Computed values

Within GGA-PBE, the neutral germanium vacancy (V_Ge) in Ge2 N4 Si1 (#122) (28-atom host supercell) is found to have an average outward movement of the atoms coordinating the defect site of 0.061 Å and a maximum displacement of a host atom from its unrelaxed position of 0.123 Å. Within LAK, the neutral hydrogen interstitial (H_i) in N8 Si1 Ti5 (#82) (28-atom host supercell) (remark: doubtful) is found to have a total magnetic moment per cell of 0.432 μ_B and a largest on-site spin moment of 0.072 μ_B. Within PET-OMAD-S+D3(BJ) (machine-learned potential), ordered CsPbBr1.5Cl1.5 (#69) is found to have a shear modulus (VRH average) of 8.76 GPa, a VRH Young's modulus of 23.46 GPa and an ω_max(Γ) of the simulation cell of 259.3 cm^-1. Within GGA-PBE, the (100) surface of alpha-PbO2-type SnO2 (Pbcn) (7.2 Å film) is found to have an average nearest-neighbor distance of 2.032 Å, an extent of the slab's atomic coordinates along the surface normal of 6.977 Å and a shortest interatomic distance d_min of 1.984 Å.